[DD-PBE0 on HSE06 geometries] 4H-carborundum [P6_3mc], Mn on the Si site (MnSi), 4H polytype, charge -1, spin 2, on the quasi-cubic site of Si, about Cs symmetry, nucleus: Si with 4 C at 1.85 to 1.90 Å, 3.12 Å from the atom with the most spin, mean of 2 alike: local spin population from Voronoi analysis = 0.020 electrons
[r²SCAN on HSE06 geometries] c-elemental silicon, Al-In pair (AlSi–InSi), charge -1, spin 1/2, about C3v symmetry, nucleus: Si with 4 Si at 2.35 to 2.36 Å, 3.68 Å from the atom with the most spin, mean of 3 alike: local spin population from Voronoi analysis = 0.028 electrons
[r²SCAN on HSE06 geometries] monoclinic HfO2 [P21/c], Ti on Hf's site, charge +1, spin 1/2, about C1 symmetry, nucleus: O with 3 Hf at 2.03 to 2.18 Å, 2.76 Å from the atom with the most spin: local spin population from Voronoi analysis = 0.053 electrons